With linear response in r²SCAN, we obtain for Ti8CN3 (Cmmm) (spin-orbit: if heavy) an electron-phonon coupling λ in r2SCAN, with any correction for spin-orbit coupling of 0.31.
Calculations on ThZrSb (I4/mmm) with phonons alone in r²SCAN, at 300 K yield a mean free path of electrons at 300 K in r2SCAN of 5.6 nm.
Calculations on D024 HfPt3 with Ziman's formula (on r²SCAN's electron-phonon coupling, with PBEsol's spin-orbit correction) yield a rise of the phonon-limited resistivity with temperature at 300 K in r2SCAN, with any correction for spin-orbit coupling of 0.351 % per K.
Calculations on the (3 1 -2) facet of Mg2Ag5 (C2/c) with r2SCAN yield a work function of 4.14 eV.
Calculations on BaSrCoN2 (C2/m) with Boltzmann equation in r²SCAN (remark: without scattering by spins) yield a ratio of the best direction's lattice thermal conductivity to the worst's at 300 K by the Boltzmann equation in r2SCAN of 1.73, a lattice thermal conductivity in its worst direction at 300 K by the Boltzmann equation in r2SCAN of 2.73 W/(m K) and a mean lattice thermal conductivity in r2SCAN at 300 K of 3.82 W/(m K).
Calculations on Ba2CdAs2 (Cmc21) with HSE06+D3 yield a calculated least direct gap of 1.18 eV, a calculated band gap with spin-orbit coupling of 1.12 eV, a density of 5.79 g/cm³ and an energy above competing phases of -49 meV/atom.
With Boltzmann equation in r²SCAN, we obtain for YAlTeO6 (P-31c) a share of the lattice thermal conductivity that is tunnelling between modes at 300 K by the Boltzmann equation in r2SCAN of 2.75 %, a ratio of the best direction's lattice thermal conductivity to the worst's at 300 K by the Boltzmann equation in r2SCAN of 1.27, a lattice thermal conductivity in its worst direction at 300 K by the Boltzmann equation in r2SCAN of 9.92 W/(m K), a mean width of the phonons, as a share of their frequency, at 300 K by the Boltzmann equation in r2SCAN of 0.90 % and a mean lattice thermal conductivity in r2SCAN at 300 K of 11.7 W/(m K).
Calculations on Sr2CoN2 (I4/mmm) with r2SCAN yield a bulk modulus of 76 GPa.
With r2SCAN, we obtain for Sc4Zn3Ga (Im-3m) a volume of 18.5 Å³/atom.
With r2SCAN, we obtain for the (1 0 0) facet of Ag2HgGeTeSe3 (P1) a surface energy of 0.22 J/m2.
Calculations on the (103) surface of La3As2Cl (Immm) with r2SCAN yield a surface energy of 0.64 J/m2.
With a photodiode's simulation (drift-diffusion, with HSE06's gap and AMSET on r²SCAN's bands), we obtain for BaCa2MgSi2O8 (P-3) (remark: for evenly absorbed light, since the calculation absorbs none) a photodiode bandwidth of 0.17 GHz and a saturation current density of 68.3 A/cm².
With r2SCAN, we obtain for BaSr2(PO4)2 (R3m) a volume of 13.6 Å³/atom.
With r2SCAN, we obtain for HfZr4C4 (C2/m) a width of the hyperbolic range of photon energy of 0.00 eV, a chroma C* of 2, a lightness L* of 72, a redness a* of -1, a yellowness b* of 1 and a least plasma energy over polarisations of 2.49 eV.
With r2SCAN, we obtain for Ca2Cu2Ga (Immm) a net moment of 0.00 μB/atom.
With r²SCAN+rVV10, we obtain for HoScO3 (Pnma) (remark: 4f moments left out) a net moment of 0.00 μB/atom.
Calculations on SrSn(PO4)2 (C2/c) with HSE06 yield a lattice thermal conductivity along a at 300 K by the Boltzmann equation in HSE06 of 1.81 W/(m K), a lattice thermal conductivity along b at 300 K by the Boltzmann equation in HSE06 of 3.35 W/(m K), a lattice thermal conductivity along c at 300 K by the Boltzmann equation in HSE06 of 2.44 W/(m K), a free path beyond which half of the heat is carried at 300 K by the Boltzmann equation in HSE06 of 22.3 nm, a mean lattice thermal conductivity with one isotope of each element at 300 K by the Boltzmann equation in HSE06 of 2.58 W/(m K) and a share of the heat-carrying phonons' scattering that is by four-phonon collisions at 300 K by the Boltzmann equation in HSE06 of 11.7 %.
Calculations on the (0001) facet of Sr2SF2 (P-3m1) with r2SCAN yield a surface energy of 0.46 J/m2.
Calculations on SrNi2Si2N (I4/mmm) with anisotropic Eliashberg theory in r²SCAN yield a superconducting temperature by anisotropic Eliashberg theory in r2SCAN, with any correction for spin-orbit coupling of 0.0 K.
With r2SCAN, we obtain for Y3Co4 (C2/m) a density of 6.06 g/cm³, an energy above competing phases of 138 meV/atom, a cohesive energy of 4.45 eV/atom and a states at Fermi level of 0.76 per eV per atom.
Calculations on the (10-14) surface of ScInTe2 (R-3m) with r2SCAN yield a work function of 3.58 eV.
With r2SCAN, we obtain for the (1 1 0) facet of Ta2Pt3Se8 (Pbam) an ionization energy of 5.21 eV.
When InSb (F-43m) is measured, the formation enthalpy is -7.44 kcal/mol, or -0.161 eV/atom (298 K). Calculations on InSb-I with r2SCAN yield an energy of formation of -0.25 eV/atom.
Calculations on LaY2Co (Pnma) with r2SCAN yield a largest atomic moment of 0.03 μB, a magnetisation of 0.02 T and a size of the spin polarisation at Fermi level of 46 %.